Simulation summary

Formula; Symmetry; System; Functional; Remark; Result; expt.
TaSe₂; -; ultrathin sheet, -1% biaxial strain in its plane; DFT-PBE; -; lowest q = 0 optical phonon frequency ν_opt (minus sign if imaginary) 126.4 1/cm; -
CeYNi₆B₄; P6/mmm; -; MACE-MPA-0 (machine-learned potential); -; lowest q = 0 optical phonon frequency ν_opt (minus sign if imaginary) -48.69 1/cm; -
MgAg2; Immm; -2.25% uniaxial strain along [001]; EAM (force field); doubtful: it relaxed to a cell whose proportions differ from the given one's by over 8%; lowest q = 0 optical phonon frequency ν_opt (minus sign if imaginary) 77.52 1/cm; -
Ru₃Ga₂Sb₂; C2/m; -; PET-OMat-S (machine-learned potential); -; lowest q = 0 optical phonon frequency ν_opt (minus sign if imaginary) 69.84 1/cm; -
Mg5ZnO6; R3; -; SevenNet-l3i5 (machine-learned potential); -; lowest q = 0 optical phonon frequency ν_opt (minus sign if imaginary) 142.8 1/cm; -
YInH6O6; P-6; -; DFT-PBEsol; -; "lowest q = 0 optical phonon frequency ν_opt (minus sign if imaginary) 118.0 1/cm; mean electronic dielectric constant ε∞ 3.540; direction-averaged n(0) 1.882; birefringence n∥ − n⊥ relative to the optic axis 0.126"; -
Zn₃SSeTe; P3m1; -; Stillinger-Weber (force field); -; lowest q = 0 optical phonon frequency ν_opt (minus sign if imaginary) 36.69 1/cm; -
BaPtSb; P-6m2; -; DFT-PBEsol; -; lowest q = 0 optical phonon frequency ν_opt (minus sign if imaginary) 56.66 1/cm; -
FeCoPd₂B₄; Pm; -; SevenNet-l3i5 (machine-learned potential); doubtful: it relaxed to a cell whose proportions differ from the given one's by over 8%; lowest q = 0 optical phonon frequency ν_opt (minus sign if imaginary) 107.6 1/cm; -
NaKTaNbO₆; R3; -; SevenNet-l3i5 (machine-learned potential); doubtful; lowest q = 0 optical phonon frequency ν_opt (minus sign if imaginary) 39.23 1/cm; -
CdGeTi₂O₆; R3; -; SevenNet-l3i5 (machine-learned potential); -; lowest q = 0 optical phonon frequency ν_opt (minus sign if imaginary) 92.86 1/cm; -
BiSb; R3m; +3% biaxial strain in the (11-20) plane; PET-OMat-S (machine-learned potential); -; lowest q = 0 optical phonon frequency ν_opt (minus sign if imaginary) 99.56 1/cm; -
Nb₂CIn MAX phase; -; -; DFT-PBEsol; -; lowest q = 0 optical phonon frequency ν_opt (minus sign if imaginary) 68.26 1/cm; -
Li₂GaAlO₄; Pc; -; MACE-MPA-0+D3(BJ) (machine-learned potential); -; lowest q = 0 optical phonon frequency ν_opt (minus sign if imaginary) 151.0 1/cm; -
B₆P; R-3m; +2% biaxial strain in the (10-10) plane; DFT-PBEsol; -; "lowest q = 0 optical phonon frequency ν_opt (minus sign if imaginary) 322.5 1/cm; mean electronic dielectric constant ε∞ 7.645; direction-averaged n(0) 2.765"; unstrained B6P (R-3m): refractive index 2.8 (at 589 nm, in the basal plane, 300 K)
In₄NPSb₂; R3m; -; PET-OMat-S (machine-learned potential); -; lowest q = 0 optical phonon frequency ν_opt (minus sign if imaginary) 12.07 1/cm; -
PaBr₄; I4₁/amd; -; MACE-MPA-0 (machine-learned potential); -; lowest q = 0 optical phonon frequency ν_opt (minus sign if imaginary) 14.01 1/cm; -
2H-SiGe; -; -2% uniaxial strain along [1-100]; Tersoff (force field); -; lowest q = 0 optical phonon frequency ν_opt (minus sign if imaginary) 126.8 1/cm; -
rutile FeF₂; -; -; DFT-PBE; "not the ground state; doubtful"; lowest q = 0 optical phonon frequency ν_opt (minus sign if imaginary) 73.86 1/cm; -
Pb₂SeTe; P3m1; on the lattice of Hg2SeTe; PET-OMat-S (machine-learned potential); -; lowest q = 0 optical phonon frequency ν_opt (minus sign if imaginary) 24.91 1/cm; -
HfSTe; -; ultrathin sheet, +2.25% biaxial strain in its plane; DFT-PBEsol; -; lowest q = 0 optical phonon frequency ν_opt (minus sign if imaginary) 78.83 1/cm; -
TiSiC₂; R3m; -1.6% uniaxial strain along [0001]; PET-OMAD-S (machine-learned potential); -; lowest q = 0 optical phonon frequency ν_opt (minus sign if imaginary) 157.1 1/cm; -
TiMo; Cmmm; -1.6% uniaxial strain along [010]; SevenNet-l3i5 (machine-learned potential); -; lowest q = 0 optical phonon frequency ν_opt (minus sign if imaginary) 110.9 1/cm; -
hcp Zn; P63/mmc; -1% uniaxial strain along [0001]; DFT-PBE; -; lowest q = 0 optical phonon frequency ν_opt (minus sign if imaginary) 69.49 1/cm; -